At the r²SCAN level, SrMg2Zn2 (No. 12) shows a main component V_zz of the EFG tensor at Sr of 5.13 ×10²¹ V/m², a strontium electric field gradient (EFG) asymmetry parameter of 0.93, a Sr quadrupolar coupling magnitude of 37.8 MHz, a position of the highest-frequency peak in the strontium NQR spectrum of 5.84 MHz, a main component V_zz of the EFG tensor at Mg of -1.38 ×10²¹ V/m² and a magnesium electric field gradient (EFG) asymmetry parameter of 0.17.